Calculated properties

Crystal  Space group  Theory  Result
rhombohedral MgSiN₂  R3m, rhombohedral  PBEsol+D3(BJ)  volume 10.7 Å³ per atom
rhombohedral WNb₄C₅  R3̄m, rhombohedral  MACE-MPA-0 (machine-learned potential)  ΔEf -0.40 eV/atom
orthorhombic SrCaZr₂O₆  Imm2, orthorhombic  DFT (PBE)  theoretical density 4.904 g/cm³; average nearest-neighbor distance 2.166 angstrom; lattice constant a 5.838 angstrom; b 8.143 angstrom; unit-cell edge length c 5.786 angstrom; shortest interatomic distance involving Zr 2.096 angstrom
tetragonal Ni₆GeSi  P4/mmm, tetragonal  DFT (PBEsol)  theoretical bandgap 0.00 eV